Computed values

## C10H16N2S4 in P-1
r2SCAN+rVV10 results
C11: 20.8 GPa
C12: 14.8 GPa
C13: 3.3 GPa
C22: 19.2 GPa
C23: 4.8 GPa
C33: 19.0 GPa

## Pt-Ag-In compound PtAgIn4 in P4/mmm
DFT-r2SCAN results
real part ε1 of the complex permittivity for 633 nm light: -6.2
imaginary part of the dielectric function at 633 nm: 17

## niobium ruthenium boride NbRuB3 in Cmcm
DFT-r2SCAN results
mass density: 7.98 g/cm3

## rubidium manganate (Rb2MnO4) in Pnma
r2SCAN+U results
n(Rb 4p) per atom summed over filled states: 6.0
occupied Rb 4p band center relative to the valence band maximum: -9.97 eV
n(Mn 3d) per atom summed over filled states: 4.8
occupied Mn 3d band center relative to the valence band maximum: -5.15 eV
n(O 2p) per atom summed over filled states: 4.8
occupied O 2p band center relative to the valence band maximum: -3.26 eV